Calculated properties

WNbGeSi3 (space group Pm, No. 6) by PET-MAD-S 1.6 (machine-learned potential) → formation energy -0.3 eV/atom